Calculated properties

At the r2SCAN level, cleavage along the (310) plane of Si (Fd-3m) (a cut that shares one atomic plane's atoms between the two sides) shows a P-wave modulus perpendicular to the plane of 179 GPa.